DFT results

When Sn on Si's site next to a vacancy of Si in diamond cubic Si in Fd-3m (charge 0, spin 1, about D3d symmetry, nucleus: Si with 4 Si at 2.35 to 2.36 Å, 3.89 Å from the atom with the most spin, mean of 12 alike) is calculated with PBEsol on HSE06 geometries (remark: the ground state is unsure; the isotropic part lacks core polarization), the ²⁹Si Fermi contact term is -3.02 MHz and the axial spin-dipolar term b of the ²⁹Si A-tensor (A∥ = a_iso + 2b) is -1.32 MHz.